First-principles data

RuO4 adsorbed on a full inhibitor layer of N,N-dimethylaniline (bound by PhNMe2 → C8H10N* + ½ H2; 1.9 per nm²), less one molecule per cell, on pristine Ru(0001) (surface cell area 1.57 nm²) was studied in optB88-vdW//r2SCAN+rVV10 (remark: not checked against measurements), where its adsorption energy of the intact molecule, negative when bound equals -4.25 eV.
Within LAK on r2SCAN geometries, a Ga atom (bonded to 5 O; 2.85 Å from the defect) at interstitial H (charge -1; as a hydroxyl; nearest metals Zn at 2.5 Å, Ga at 2.9 Å, In at 2.9 Å, Ga at 2.9 Å and In at 3.0 Å) in amorphous In-Ga-Zn oxide (In:Ga:Zn = 3:1:2) (remark: such values missed their lab check; a learned potential made the glass; it may ionize in a larger cell; metals trap two of the electrons, and in HSE06 such forms are almost never as stable as charge +1) is found to have a C_Q (e²qQ/h) of ⁷¹Ga of -26.8 MHz.
An O atom (bonded to 2 In and 2 Zn at 2.00 to 2.21 Å) in amorphous InGaZnO_x (In/Ga/Zn molar ratio 5/1/6) (quenched sample no. 4, free of defects) was studied in LAK on r2SCAN geometries (remark: such values missed their lab check; a learned potential made the glass; the sign means little, as η is near 1), where its ¹⁷O quadrupole coupling C_Q (eQV_zz/h) equals -2.15 MHz.
Within r2SCAN+rVV10, O-site co-substituted SrTiO3 perovskite (1 N + 1 F, 4-f.u. cell) (most stable configuration found, stress-free, Pm symmetry, pseudocubic setting (a ≤ b ≤ c)) (remark: this method missed its lab check; functionals give different space groups; the cell is polar, so this may be a frozen ferroelectric's response; omits the quantum motion that keeps real SrTiO3 non-polar) is found to have an ω_soft (E ∥ a) of 114 cm⁻¹, a soft-mode frequency (E ∥ b) of 150 cm⁻¹, a wavenumber of the soft transverse optical phonon polarised along c of 135 cm⁻¹, an a-axis soft-mode contribution normalized to the a-axis ionic dielectric constant of 0.23, a soft-mode dielectric strength normalised to the sum over all polar phonons (E ∥ b) of 0.78 and a fraction of the c-axis ionic permittivity due to the soft mode of 0.43.
Within LAK on r2SCAN geometries, an In atom (bonded to 5 O; to 6 O without the defect; 2.51 Å from the defect) at an O vacancy holding one H (charge +1; as H on metal; the missing O was bonded to 1 In and 3 Ga; nearest metals Ga at 2.0 Å, Ga at 2.3 Å, Ga at 2.4 Å, In at 2.5 Å and Ga at 3.7 Å) in amorphous-phase InGaZnO4 (remark: such values missed their lab check, which had only other elements; a learned potential made the glass) is found to have a ¹¹⁵In quadrupolar coupling constant C_Q of 186 MHz.
Within DFT-r2SCAN, cubic PdAl (No. 198) (relaxed using the r2SCAN functional) is found to have a product of bulk resistivity and electron mean free path, ρ₀λ, for constant mean free path of 18.3 ×10⁻¹⁶ Ω m².
Within DFT-r2SCAN, CsCl-type RuAl(110) on both sides of 7 atomic planes of Ta-terminated rock-salt TaN(111) (stack listed bottom to top, 8:12:8 surface unit cells, maximum strain 3%, twist between close-packed rows of successive crystals 7° then 7°) (remark: an idealized interface) is found to have an interface distance d_int between TaN and the top RuAl of 2.28 angstrom, a nearest-neighbor N-Al distance (shortest) across the upper TaN/RuAl interface of 3.64 angstrom, a nearest-neighbor N-Ru distance (shortest) across the upper TaN/RuAl interface of 3.41 angstrom, a nearest-neighbor Ta-Al distance (shortest) across the upper TaN/RuAl interface of 2.74 angstrom and a nearest-neighbor Ta-Ru distance (shortest) across the upper TaN/RuAl interface of 2.46 angstrom.
Within r2SCAN ΔSCF on r2SCAN+rVV10 geometries, a surface Si atom (bonded to 4 Ni and Si, and to B of the adsorbate; 0.2 Å above the adsorbate-free surface's top heavy atom) beside intact adsorbed BCl3 on bare Pnma-NiSi(010) (shortest cell edge along b) (0.89 nm⁻² coverage) (remark: its lab check passed, but had no case like this; the thin slab distorts; the surface is metastable, as it has a lower form; at best metastable, as a reacted form is lower) is found to have a BE(Si 2p3/2) relative to the Fermi edge with single-line experimental calibration of 99.00 eV, an EB(Si 2p3/2) − EB(substrate Si 2p3/2) of -0.57 eV, an initial-state contribution to the substrate-referenced silicon 2p3/2 binding-energy shift of -0.61 eV and a final-state relaxation term in BE(Si 2p3/2) − BE(substrate Si 2p3/2) of 0.04 eV.
Within r2SCAN+rVV10, single Au adatom on a free-standing pristine 1H-MoSe2 monolayer (at the top of the penetration barrier) is found to have a vertical distance from the sheet midplane of 0.00 angstrom, a Bader effective charge of Au, positive for electron loss of -0.23 e, an Au magnetic moment (Hirshfeld) of 0.04 μB, a total magnetization of 1 μB, a shortest Au–Se interatomic distance of 2.50 angstrom and a shortest Au–Mo interatomic distance of 2.56 angstrom.
Within PBEsol + defect scattering theory, a titanium-on-ruthenium substitution in cubic ruthenium monoaluminide (No. 221) (remark: not checked against measurements; may not be converged with the cell's size) is found to have a residual resistivity per atomic percent in the dilute limit of 7.78 μΩ cm per at.%.
Within r2SCAN+rVV10, a single He atom on a pristine freestanding h-BN monolayer (at the top of the permeation barrier) is found to have a sheet deformation energy of 1.62 eV and a total spin moment Ms of 0.00 μB.
The fluorine–carbon complex (F(i)–C(Si)) in elemental silicon (minimum-energy configuration at every charge state) was studied in DFT-r2SCAN, where its V_rel (q = -1, EF = VBM) equals -17.8 Å^3, its relaxation volume (charge state -1, electron reservoir at the CBM) equals -14.9 Å^3, its minimum dE_f/dε over defect orientations for biaxial tensile strain in the (001) plane, q = -1, EF at the VBM equals 135 meV/%, its biaxial strain coefficient of the defect formation energy ((001) plane, tensile positive), highest value over all orientations, charge state -1, Fermi energy at the valence-band edge equals 137 meV/%, its lowest slope of formation energy vs. tensile strain among defect orientations, uniaxial stress along [110], charge -1, Fermi level at the valence band maximum equals 58 meV/% and its formation energy change per unit tensile strain under [110] uniaxial stress, highest value over orientations, q = -1, EF at the valence band maximum equals 71 meV/%.
polar orthorhombic (Pca21) ZrO2 ((001) film at +2% biaxial strain) was studied in DFT-r2SCAN (remark: not checked against measurements), where its mean strain-clamped static permittivity, electronic plus ionic equals 28.6, its clamped out-of-plane dielectric constant of the film (static) equals 29.8, its ε∞ (mean) equals 5.03, its clamped static relative permittivity along a (long axis) equals 22.6, its static dielectric tensor component ε22 at constant strain equals 33.3 and its low-frequency dielectric constant along [001], the polar axis, at constant strain equals 29.8.
the gas-phase dissociation HfCl2(NMe2)2⁻ → HfCl2(NMe2)⁻ + NMe2 was studied in ωB97M-V//ωB97X-D3(BJ) (remark: not checked against measurements), where its dissociation energy D_0 equals 3.40 eV.
Within rev-vdW-DF2, O1-CoO2 (P-3m1) (remark: not checked against measurements; has imaginary modes; open d shells are described poorly without a U) is found to have a Gibbs free energy of formation at 200 °C from solid Co and O2 gas at 1 bar (harmonic approximation) of -0.681 eV per atom, a Gibbs free energy of formation at 300 °C from solid Co and O2 gas at 1 bar (harmonic approximation) of -0.618 eV per atom and a Gibbs free energy of formation at 400 °C from solid Co and O2 gas at 1 bar (harmonic approximation) of -0.557 eV per atom.
A Ga atom (neighbours O at 1.83, 1.85, 1.86 and 1.94 Å; nearest metal Zn at 2.87 Å; 4.58 Å from the defect) at an O vacancy (charge +1; the missing O was bonded to 1 In, 1 Ga and 2 Zn; nearest metals Zn at 1.8 Å, Ga at 1.9 Å, In at 2.2 Å, Zn at 2.4 Å and In at 3.4 Å) in amorphous In-Ga-Zn oxide (In:Ga:Zn = 1:1:2) was studied in HSE06 on r2SCAN geometries (remark: a learned potential made the glass; it may ionize in a larger cell; this form is never the stable one in HSE06), where its spin-up minus spin-down s-electron count in the atomic PAW sphere equals 0.005 electrons, its α minus β p-electron population in the atom's PAW sphere equals 0.004 electrons and its d-orbital spin population in the atom's PAW sphere equals 0.000 electrons.
Within r2SCAN+rVV10, (In, F) co-doped rutile TiO2 with 2 In replacing Ti and 2 F replacing O in 8 formula units (lowest arrangement found, stress-free, space group Amm2) (remark: not checked against measurements) is found to have an O contribution to the valence band maximum of 0.98, a Ti contribution to the conduction band minimum of 0.79, an In contribution to the conduction band minimum of 0.12 and an O contribution to the conduction band minimum of 0.08.
Within ωB97X-D3(BJ), the gas-phase oxidative addition Rh(hfac)(CO)2 + H2 → RhH2(hfac)(CO)2 (hfac: hexafluoroacetylacetonate) is found to have an atomic charge of Rh in the first reactant from Hirshfeld population analysis of 0.25 e, a H-H bond length (reacting bond, second reactant) of 0.76 angstrom and a H-H Mayer bond order (reacting bond, second reactant) of 1.00.
Within B2GP-PLYP-D3(BJ)//ωB97X-D3(BJ), the gas-phase dissociative electron attachment e⁻ + RuOI → RuI⁻ + O (remark: not checked against measurements; a ground state's spin is unsure) is found to have a thermodynamic threshold energy at 0 K of 3.36 eV.
Within r2SCAN ΔSCF on r2SCAN+rVV10 geometries, a C atom (in CH3Al; bonded to 3 H and Al) of reacted AlHMe2 (split into CH3Al (on Ir), H (on Ir) and CH3 (on Ir)) on bare Ir(111) surface (0.98 nm⁻² coverage) (remark: its lab check passed, but had no case like this; other products may be lower) is found to have a BE(C 1s) relative to the Fermi edge with single-line experimental calibration of 283.21 eV.
gaseous NiMe⁺ (triplet, cation of: methylnickel) was studied in B2GP-PLYP-D3(BJ)//ωB97X-D3(BJ) (remark: the singlet is spin-contaminated, so the true gap is probably about twice this), where its electronic energy difference (singlet minus triplet) equals 0.02 eV.
Within PBEsol in Quantum ESPRESSO on r2SCAN+rVV10 geometries, an isolated slab with 4 metal-atom layers built from bulk P42/nmc Hf0.5Zr0.5O2 in the (110) orientation (indexed on a 3.6 × 3.6 × 5.2 Å cell, Hf and Zr in alternate planes, in-plane lattice relaxed, with areas as cut, bare, held to its symmetry) (remark: not checked against measurements; keeps its phase only while its symmetry is held) is found to have a surface formation energy (mean of both faces) of 1.97 J m⁻².
An O atom (bonded to 2 In and 1 Ga; 3.65 Å from the defect) at interstitial H (charge -1; as a hydroxyl; nearest metals Ga at 2.5 Å, In at 2.6 Å, Ga at 2.7 Å, In at 2.7 Å and In at 3.5 Å) in amorphous In-Ga oxide (In:Ga = 1:2) was studied in HSE06 on r2SCAN geometries (remark: such values missed their lab check; a learned potential made the glass; metals trap two of the electrons, and in HSE06 such forms are almost never as stable as charge +1; includes a lasting rearrangement of the glass), where its ¹⁷O quadrupole coupling C_Q (eQV_zz/h) equals 4.62 MHz.
scandium-doped ZrO2 in the polar Pca2_1 phase, Sc on 6.25% of cation sites with compensating V_O on 1.56% of O sites (+3% biaxial strain relative to the polar phase's (001) plane, lowest-energy orientation for this phase, one Zr30Sc2O63 SQS cell) was studied in r2SCAN+rVV10 (remark: not checked against measurements), where its short lattice constant of the pseudocubic cell equals 4.970 angstrom, its second-longest pseudocubic lattice parameter equals 5.212 angstrom and its longest pseudocubic lattice constant equals 5.418 angstrom.